With r2SCAN+U, we obtain for ilmenite-type manganese metagermanate (evaluated at temperature T = 600 K) a single-grain lattice thermal conductivity κl (a axis, 100 nm grain) of 4.3 W/m·K, a b-axis κph within one 100 nm crystallite of 4.3 W/m·K and an intragrain lattice thermal conductivity along c for a grain size of 100 nm of 3.0 W/m·K.